Simulation summary

KSbS2 (space group P-3m1, No. 164) was studied in BEEF-vdW, where its elastic tensor component C13 equals 20.20 GPa, its elastic tensor component C33 equals 73.87 GPa, its elastic tensor component C44 equals 20.25 GPa, its ν_H equals 0.258, its isotropic aggregate V_P equals 4.452 km s⁻¹ and its transverse sound velocity v_t of the polycrystalline aggregate equals 2.542 km s⁻¹.
Within HISS, Cs2TeCl4Br2 (space group I4/mmm) is found to have an elastic tensor component C13 of 5.89 GPa, an elastic tensor component C33 of 13.58 GPa, an elastic tensor component C44 of 5.54 GPa, a ν_H of 0.259, an isotropic aggregate V_P of 2.063 km s⁻¹ and a transverse sound velocity v_t of the polycrystalline aggregate of 1.177 km s⁻¹.
RuCo2GeSi2 (space group P4mm, No. 99) was studied in PBEsol, where its elastic tensor component C13 equals 185.3 GPa, its elastic tensor component C33 equals 194.0 GPa, its elastic tensor component C44 equals 63.97 GPa, its largest local magnetic moment (spin contribution) equals 0.568 μB, its ν_H equals 0.387 and its isotropic aggregate V_P equals 5.707 km s⁻¹.
Within PBEsol, KTlS (space group P3m1, No. 156) is found to have an elastic tensor component C13 of 13.58 GPa, an elastic tensor component C33 of 29.30 GPa, an elastic tensor component C44 of 9.85 GPa, a ν_H of 0.297, an isotropic aggregate V_P of 2.487 km s⁻¹ and a transverse sound velocity v_t of the polycrystalline aggregate of 1.338 km s⁻¹.
ordered ZnS0.8Se0.2 (space group I-4, No. 82) was studied in PBEsol, where its elastic tensor component C13 equals 62.24 GPa, its elastic tensor component C33 equals 103.2 GPa, its elastic tensor component C44 equals 46.47 GPa, its ν_H equals 0.308, its isotropic aggregate V_P equals 5.186 km s⁻¹ and its transverse sound velocity v_t of the polycrystalline aggregate equals 2.733 km s⁻¹.
KIrSe2 (space group R3m, No. 160) was studied in PBEsol, where its elastic tensor component C13 equals 35.21 GPa, its elastic tensor component C33 equals 75.22 GPa, its elastic tensor component C44 equals 24.82 GPa, its ν_H equals 0.279, its isotropic aggregate V_P equals 3.837 km s⁻¹ and its transverse sound velocity v_t of the polycrystalline aggregate equals 2.123 km s⁻¹.
Within PBEsol, NaSrTeI (space group R3m, No. 160) is found to have an elastic tensor component C13 of 12.25 GPa, an elastic tensor component C33 of 24.89 GPa, an elastic tensor component C44 of 8.52 GPa, a ν_H of 0.282, an isotropic aggregate V_P of 2.756 km s⁻¹ and a transverse sound velocity v_t of the polycrystalline aggregate of 1.518 km s⁻¹.
Within WC, TaNi (space group P4/mmm) is found to have an elastic tensor component C13 of 196.0 GPa, an elastic tensor component C33 of 346.1 GPa, an elastic tensor component C44 of 124.4 GPa, a ν_H of 0.368, an isotropic aggregate V_P of 4.843 km s⁻¹ and a transverse sound velocity v_t of the polycrystalline aggregate of 2.212 km s⁻¹.
Within PBEsol, BaMgSe2 (space group R3m, No. 160) is found to have an elastic tensor component C13 of 27.47 GPa, an elastic tensor component C33 of 112.3 GPa, an elastic tensor component C44 of 27.24 GPa, a ν_H of 0.285, an isotropic aggregate V_P of 4.048 km s⁻¹ and a transverse sound velocity v_t of the polycrystalline aggregate of 2.220 km s⁻¹.
LaNi2Ga (space group R-3m, No. 166) was studied in PBEsol, where its elastic tensor component C13 equals 58.25 GPa, its elastic tensor component C33 equals 128.2 GPa, its elastic tensor component C44 equals 21.66 GPa, its ν_H equals 0.334, its isotropic aggregate V_P equals 4.266 km s⁻¹ and its transverse sound velocity v_t of the polycrystalline aggregate equals 2.130 km s⁻¹.
In2BiSe (space group R-3m, No. 166) was studied in HSE06, where its elastic tensor component C13 equals 44.93 GPa, its elastic tensor component C33 equals 63.50 GPa, its elastic tensor component C44 equals 23.12 GPa, its ν_H equals 0.374, its isotropic aggregate V_P equals 3.010 km s⁻¹ and its transverse sound velocity v_t of the polycrystalline aggregate equals 1.349 km s⁻¹.
Within PBEsol, B2NP (space group P-4m2, No. 115) is found to have an elastic tensor component C13 of 126.2 GPa, an elastic tensor component C33 of 477.7 GPa, an elastic tensor component C44 of 238.9 GPa, a ν_H of 0.156, an empirical-model Hv of 31.96 GPa and an isotropic aggregate V_P of 12.66 km s⁻¹.
Sc3In2Al2N7 (space group R-3m, No. 166) was studied in PBEsol, where its elastic tensor component C13 equals 97.69 GPa, its elastic tensor component C33 equals 450.7 GPa, its elastic tensor component C44 equals 131.2 GPa, its ν_H equals 0.231, its isotropic aggregate V_P equals 8.363 km s⁻¹ and its transverse sound velocity v_t of the polycrystalline aggregate equals 4.948 km s⁻¹.
Pb2CdI6 (space group P-31m, No. 162) was studied in rVV10, where its elastic tensor component C13 equals 11.74 GPa, its elastic tensor component C33 equals 23.30 GPa, its elastic tensor component C44 equals 6.56 GPa and its ν_H equals 0.316.
Within PBEsol, kesterite-type Li2CuPS4 is found to have an elastic tensor component C13 of 42.31 GPa, an elastic tensor component C33 of 61.93 GPa, an elastic tensor component C44 of 30.45 GPa and an isotropic aggregate V_P of 5.251 km s⁻¹.
KNaS (space group P6_3/mmc, No. 194) was studied in LDA (remark: doubtful: it relaxed to a cell whose proportions differ from the given one's by over 8%), where its elastic tensor component C13 equals 18.50 GPa, its elastic tensor component C33 equals 19.22 GPa, its elastic tensor component C44 equals 23.05 GPa, its ν_H equals 0.221, its isotropic aggregate V_P equals 4.667 km s⁻¹ and its transverse sound velocity v_t of the polycrystalline aggregate equals 2.795 km s⁻¹.
Within PBEsol, BaCaSe2O6 (space group R-3) is found to have an elastic tensor component C13 of 36.99 GPa, an elastic tensor component C33 of 55.28 GPa, an elastic tensor component C44 of 19.82 GPa, a ν_H of 0.309, an isotropic aggregate V_P of 4.443 km s⁻¹ and a transverse sound velocity v_t of the polycrystalline aggregate of 2.335 km s⁻¹.
Within PBEsol, Ba5Au2O8 (space group I4/mmm, No. 139) is found to have an elastic tensor component C13 of 45.39 GPa, an elastic tensor component C33 of 159.5 GPa, an elastic tensor component C44 of 30.90 GPa and a ν_H of 0.329.
Within PBEsol, BaPH (space group R3m, No. 160) is found to have an elastic tensor component C13 of 23.75 GPa, an elastic tensor component C33 of 46.76 GPa, an elastic tensor component C44 of 26.49 GPa, a ν_H of 0.269, an isotropic aggregate V_P of 3.938 km s⁻¹ and a transverse sound velocity v_t of the polycrystalline aggregate of 2.213 km s⁻¹.
Hg2SiS4 (space group I-42m, No. 121) was studied in HSE06, where its elastic tensor component C13 equals 32.98 GPa, its elastic tensor component C33 equals 53.79 GPa, its elastic tensor component C44 equals 24.85 GPa, its ν_H equals 0.309, its isotropic aggregate V_P equals 3.316 km s⁻¹ and its transverse sound velocity v_t of the polycrystalline aggregate equals 1.743 km s⁻¹.
Within PBEsol, MgSc2ZrN4 (space group I-42m) is found to have an elastic tensor component C13 of 123.0 GPa, an elastic tensor component C33 of 177.1 GPa, an elastic tensor component C44 of 70.37 GPa, a ν_H of 0.351, an isotropic aggregate V_P of 7.217 km s⁻¹ and a transverse sound velocity v_t of the polycrystalline aggregate of 3.455 km s⁻¹.
Ga6Se5S (space group P3m1, No. 156) was studied in LDA, where its elastic tensor component C13 equals 14.35 GPa, its elastic tensor component C33 equals 35.35 GPa, its elastic tensor component C44 equals 11.63 GPa and its ν_H equals 0.247.
Within HSE06, FeCoSi2 (space group P4/mmm, No. 123) is found to have an elastic tensor component C13 of 177.2 GPa, an elastic tensor component C33 of 236.4 GPa, an elastic tensor component C44 of 80.23 GPa, a largest local magnetic moment (spin contribution) of 0.988 μB, a ν_H of 0.345 and an isotropic aggregate V_P of 6.830 km s⁻¹.
BaAuIn (space group P-6m2, No. 187) was studied in PBEsol, where its elastic tensor component C13 equals 30.62 GPa, its elastic tensor component C33 equals 37.06 GPa, its elastic tensor component C44 equals 16.86 GPa, its directionally averaged bare plasma frequency equals 4.612 eV, its ab-plane unscreened plasma frequency equals 4.768 eV and its c-axis Drude plasma frequency equals 4.285 eV.